DFT results

With N12-SX, we obtain for Sr3PbO4 in Amm2 a calculated Eg^dir of 2.923 eV.